First-principles data

crystal  space group  functional  remark  CrAlO₂Cl₂–MnAlO₂Cl₂ mixing energy (Pmm2 endmembers as reference) [meV atom⁻¹]
MnCrAl2O4Cl4  Fmm2  rVV10  doubtful: the cell and its end members may not have kept one structure  -7.541